First-principles data

When AuBa2Cu [R3m, #160] is calculated with MS1, the calculated band gap is 0.0 eV.
We ran MS0 on TiIrAl2 [Cmmm] and found that its calculated band gap is 0.0 eV.